Simulation summary

1. Y2MnZrS6 (R3), +0.8% biaxial strain in the (10-10) plane: DFT-r2SCAN magnetization M 0.50 μB/atom
2. IrNi6Ag (P4/mmm): DFT-r2SCAN N(E) within ~0.2 eV of EF 0.943 states/eV per atom, spin polarization near EF -62.02 %, largest on-site spin moment 0.937 Bohr magnetons
3. HfZrNb2Ga2 (P4/nmm): PET-MAD-S 1.6 (machine-learned potential) highest Γ-point phonon frequency of the simulation cell 237.8 1/cm, E − E(P4/mmm ordering) -0.401 meV atom⁻¹
4. Cu2HfTe3 (Imm2): DFT-r2SCAN crystal density 6.674 g/cm^3, avg. NN distance rNN 2.613 Å, length of lattice vector a 4.357 Å, cell parameter along the b axis 12.78 Å, c lattice constant 6.151 Å, ⟨d⟩ from the Hf site to its 4 NNs 2.752 Å
5. In2Ga3Al2Sb7 (R3m): DFT-PBEsol volume per atom 30.4 Å³/atom
6. LaInHgS3 (Cmcm), uniaxial strain ∥ [100]: -1%: PET-OMAD-S+D3(BJ) (machine-learned potential) volume per atom 25.3 Å³/atom
7. CaLiSeF (P4/nmm), on the lattice of SrLiSeF: DFT-PBEsol compression modulus 34 GPa
8. Ba2Pd6GaAs (R-3m), uniaxial ε_[0001] = -1.5%, ε⊥ = 0: DFT-HSE06 strain energy per atom 1.657 meV atom⁻¹, uniaxial tensile stress (negative in compression) -1.595 GPa
9. LiUFe4P4 (Cmmm): PET-OMat-S (machine-learned potential) volume per atom 13.2 Å³/atom
10. ZnFeIr2 (Fm-3m): PBEsol+SOC magnetization M 1.00 μB/atom
11. ScBr2I (C2/m), (001)-plane biaxial strain: -2.4%: rev-vdW-DF2 average electron effective mass 1.09 m_0
12. Sc3RhNi2Ge3 (Amm2): DFT-PBEsol N(E) within ~0.2 eV of EF 0.496 states/eV per atom
13. AgSnSb (F-43m): DFT-PBEsol Hill-averaged shear modulus GH 12.66 GPa, Young's modulus E in the Hill approximation 35.78 GPa, C11 96.56 GPa, C12 53.90 GPa, C44 8.81 GPa, Hill-averaged Poisson ratio 0.412
14. CuIn2BiSe2 (I-4m2): DFT-PBEsol (remark: without LO-TO splitting) ω_max(Γ) 192 1/cm
15. Bi12HfO20 (I23): DFT-HSE06 crystal density 9.198 g/cm^3, avg. NN distance rNN 2.064 Å, length of lattice vector a 10.28 Å, ⟨d⟩ from the Hf site to its 4 NNs 1.951 Å
16. CoNi (Pmma): DFT (LDA) μ_orb of the most magnetic element 0.072 Bohr magnetons
17. CdI2-type nickel dioxide: DD-r²SCANH calculated smallest direct gap 2.538 eV
18. Sc2GeO4 (R-3m), pressurized to 3 GPa: DFT-r2SCAN calculated smallest direct gap 2.532 eV
19. Zr8Mo (I4/mmm): DFT-PBEsol volume per atom 21.1 Å³/atom
20. TaGeW2Si2 (Amm2), pressurized to 5 GPa: HSEsol volume per atom 14.4 Å³/atom
21. CaLaIrAu (Amm2): DFT-r2SCAN N(E) within ~0.2 eV of EF 0.468 states/eV per atom, average Fermi velocity 4.781 10⁵ m/s
22. Zr3W3C5 (Cm), biaxially strained by +2% in the (001) plane, cell otherwise fixed: LAK N(E) within ~0.4 eV of EF 0.372 states/eV per atom
23. Ba2Ag4InSn3 (P-4m2): PET-OMAD-S (machine-learned potential) (remark: without LO-TO splitting) ω_max(Γ) 160 1/cm
24. Cu2Al3 (I4/mmm): DFT-PBEsol volume per atom 13.7 Å³/atom